DFT results

We ran r2SCAN on rescaled PBEsol geometries on a free-standing (0001) nanofilm (thickness 0.79 nm) of Co (P6_3/mmc, No. 194) (4 atomic layers, with 9.6 O atoms/nm² adsorbed in an ordered layer on the top face, 300 K, current along [11-20]) (remark: not checked against measurements) and found that its ballistic conductance normalised to width is 7.97 G₀/nm, its area-specific ballistic conductance G_bal/A is 0.772 ×10¹⁵ S/m², its specific ballistic conductance (G/A) divided by its bulk value is 0.728, its σ/σ_bulk (same constant τ) is 0.480 and its majority-spin fraction of the ballistic conductance is 38 %. When a free-standing (100) nanofilm (thickness 0.21 nm) of Mo2N (I4_1/amd, No. 141) (1 atomic layer, 300 K, current along [010]) is calculated with RPBE on rescaled r2SCAN geometries (remark: not checked against measurements), the ballistic conductance per width G/W at -0.2 eV relative to the Fermi level is 3.16 G₀/nm, the ballistic conductance per width G/W at -0.1 eV relative to the Fermi level is 3.77 G₀/nm, the ballistic conductance per width G/W at +0.1 eV relative to the Fermi level is 2.76 G₀/nm and the ballistic conductance per width G/W at +0.2 eV relative to the Fermi level is 2.10 G₀/nm. When a free-standing (111) nanofilm (thickness 2.92 nm) of TaN (Fm-3m, No. 225) (23 atomic layers, both faces Ta-terminated, 300 K, current along [1-21]) is calculated with PBEsol + non-self-consistent spin-orbit coupling on rescaled r2SCAN geometries (remark: not checked against measurements), the ballistic conductance normalised to width is 32.1 G₀/nm, the area-specific ballistic conductance G_bal/A is 0.857 ×10¹⁵ S/m², the specific ballistic conductance (G/A) divided by its bulk value is 0.540 and the σ/σ_bulk (same constant τ) is 0.364. We ran PBEsol on rescaled r2SCAN geometries on a free-standing (100) nanofilm (thickness 1.06 nm) of TiN (Fm-3m, No. 225) (5 atomic layers, with 5.6 H atoms/nm² adsorbed in an ordered layer on the top face, 300 K, current along [001]) (remark: not checked against measurements) and found that its ballistic conductance normalised to width is 14.0 G₀/nm, its area-specific ballistic conductance G_bal/A is 1.03 ×10¹⁵ S/m², its specific ballistic conductance (G/A) divided by its bulk value is 0.911, its σ/σ_bulk (same constant τ) is 0.813 and its ballistic conductance normalized to the clean-film value in the same crystallographic direction is 0.864. When a free-standing (11-20) nanofilm (thickness 0.2 nm) of Ni2Al3 (P-3m1, No. 164) (1 atomic layer, 300 K, current along [0001]) is calculated with PBEsol on rescaled r2SCAN geometries (remark: not checked against measurements), the ballistic conductance normalised to width is 3.78 G₀/nm, the area-specific ballistic conductance G_bal/A is 1.46 ×10¹⁵ S/m², the specific ballistic conductance (G/A) divided by its bulk value is 3.17 and the σ/σ_bulk (same constant τ) is 2.61. When a free-standing (0001) nanofilm (thickness 1.86 nm) of Ti (P6_3/mmc, No. 194) (8 atomic layers, 300 K, current along [11-20]) is calculated with RPBE on rescaled r2SCAN geometries (remark: not checked against measurements; functionals differ widely on its moments), the ballistic conductance normalised to width is 14.4 G₀/nm, the area-specific ballistic conductance G_bal/A is 0.596 ×10¹⁵ S/m², the specific ballistic conductance (G/A) divided by its bulk value is 0.961, the σ/σ_bulk (same constant τ) is 0.821 and the majority-spin fraction of the ballistic conductance is 52 %. We ran DFT (r2SCAN) on a free-standing (001) nanofilm (thickness 1.11 nm) of NiSi (Pnma, No. 62) (16 atomic layers, both faces Si-terminated and cut 0.59 Å above the next Ni layer, with 5.9 N atoms/nm² adsorbed in an ordered layer on the top face, 300 K, current along [100]) (remark: not checked against measurements) and found that its ballistic conductance normalised to width is 6.48 G₀/nm, its area-specific ballistic conductance G_bal/A is 0.451 ×10¹⁵ S/m², its specific ballistic conductance (G/A) divided by its bulk value is 0.696, its σ/σ_bulk (same constant τ) is 0.393 and its ballistic conductance normalized to the clean-film value in the same crystallographic direction is 0.994. We ran RPBE on rescaled r2SCAN geometries on a free-standing (110) nanofilm (thickness 1.86 nm) of RuSi (Pm-3m, No. 221) (9 atomic layers, 300 K, current along [1-10]) (remark: not checked against measurements) and found that its ballistic conductance normalised to width is 11.5 G₀/nm, its area-specific ballistic conductance G_bal/A is 0.475 ×10¹⁵ S/m², its specific ballistic conductance (G/A) divided by its bulk value is 1.08 and its σ/σ_bulk (same constant τ) is 0.798. When a free-standing (10-11) nanofilm (thickness 1.13 nm) of NbSi2 (P6_222, No. 180) (29 atomic layers, both faces Si-terminated and cut 0.67 Å above the next Si layer, 300 K, current along [11-2-3]) is calculated with PBEsol on rescaled r2SCAN geometries (remark: not checked against measurements; partly reconstructed from the ideal cut), the ballistic conductance per width G/W at -0.2 eV relative to the Fermi level is 3.08 G₀/nm, the ballistic conductance per width G/W at -0.1 eV relative to the Fermi level is 3.21 G₀/nm, the ballistic conductance per width G/W at +0.1 eV relative to the Fermi level is 3.92 G₀/nm and the ballistic conductance per width G/W at +0.2 eV relative to the Fermi level is 3.35 G₀/nm. When a free-standing (112) nanofilm (thickness 1.09 nm) of NbP (I4_1md, No. 109) (10 atomic layers, unlike faces with the top one Nb-terminated, with 3.4 Cl atoms/nm² adsorbed in an ordered layer on the top face, 300 K, current along [11-1]) is calculated with PBEsol on rescaled r2SCAN geometries (remark: not checked against measurements; functionals differ widely on its moments), the ballistic conductance per width G/W at -0.2 eV relative to the Fermi level is 1.97 G₀/nm, the ballistic conductance per width G/W at -0.1 eV relative to the Fermi level is 2.27 G₀/nm, the ballistic conductance per width G/W at +0.1 eV relative to the Fermi level is 2.83 G₀/nm and the ballistic conductance per width G/W at +0.2 eV relative to the Fermi level is 2.77 G₀/nm. We ran DFT (r2SCAN) on a free-standing (110) nanofilm (thickness 1.12 nm) of HfN (Fm-3m, No. 225) (7 atomic layers, 300 K, current along [1-10]) (remark: not checked against measurements; magnetic here, unlike the bulk, perhaps spuriously) and found that its ballistic conductance normalised to width is 11.1 G₀/nm, its area-specific ballistic conductance G_bal/A is 0.774 ×10¹⁵ S/m², its specific ballistic conductance (G/A) divided by its bulk value is 0.670, its σ/σ_bulk (same constant τ) is 0.416 and its majority-spin fraction of the ballistic conductance is 56 %. When a free-standing (111) nanofilm (thickness 0.94 nm) of Al3Sc (Pm-3m, No. 221) (4 atomic layers, 300 K, current along [1-21]) is calculated with RPBE on rescaled r2SCAN geometries (remark: not checked against measurements), the ballistic conductance per width G/W at -0.1 eV relative to the Fermi level is 4.98 G₀/nm. When a free-standing (10-10) nanofilm (thickness 3.11 nm) of Re (P6_3/mmc, No. 194) (26 atomic layers, both faces Re-terminated and cut 0.80 Å above the next layer, 300 K, current along [1-210]) is calculated with PBEsol + non-self-consistent spin-orbit coupling on rescaled r2SCAN geometries (remark: not checked against measurements), the ballistic conductance per width G/W at -0.2 eV relative to the Fermi level is 36.3 G₀/nm, the ballistic conductance per width G/W at -0.1 eV relative to the Fermi level is 33.5 G₀/nm, the ballistic conductance per width G/W at +0.1 eV relative to the Fermi level is 34.8 G₀/nm and the ballistic conductance per width G/W at +0.2 eV relative to the Fermi level is 34.3 G₀/nm. We ran DFT (r2SCAN) on a free-standing (110) nanofilm (thickness 1.83 nm) of TiAl (P4/mmm, No. 123) (indices of the four-atom cell, 13 atomic layers, both faces Al-terminated, 300 K, current along [001]) (remark: not checked against measurements; magnetic here, unlike the bulk, perhaps spuriously; functionals differ widely on its moments) and found that its ballistic conductance normalised to width is 12.3 G₀/nm, its area-specific ballistic conductance G_bal/A is 0.523 ×10¹⁵ S/m², its specific ballistic conductance (G/A) divided by its bulk value is 0.735, its σ/σ_bulk (same constant τ) is 0.717 and its majority-spin fraction of the ballistic conductance is 50 %. We ran PBEsol + non-self-consistent spin-orbit coupling on rescaled r2SCAN geometries on a free-standing 1.08 nm thick (0001) film of Os (P63/mmc) (5 atomic layers, with 7.7 N atoms/nm² adsorbed in an ordered layer on the top face, 300 K, current along [11-20]) (remark: not checked against measurements) and found that its ballistic conductance per width G/W at -0.2 eV relative to the Fermi level is 12.8 G₀/nm, its ballistic conductance per width G/W at -0.1 eV relative to the Fermi level is 13.5 G₀/nm, its ballistic conductance per width G/W at +0.1 eV relative to the Fermi level is 14.5 G₀/nm and its ballistic conductance per width G/W at +0.2 eV relative to the Fermi level is 14.4 G₀/nm. We ran PBEsol on rescaled r2SCAN geometries on a free-standing 1.13 nm thick (110) film of CoSi2 (Fm-3m) (6 atomic layers, with 5 N atoms/nm² adsorbed in an ordered layer on the top face, 300 K, current along [001]) (remark: not checked against measurements) and found that its ballistic conductance per width G/W at -0.2 eV relative to the Fermi level is 5.99 G₀/nm, its ballistic conductance per width G/W at -0.1 eV relative to the Fermi level is 5.46 G₀/nm, its ballistic conductance per width G/W at +0.1 eV relative to the Fermi level is 7.71 G₀/nm and its ballistic conductance per width G/W at +0.2 eV relative to the Fermi level is 7.13 G₀/nm.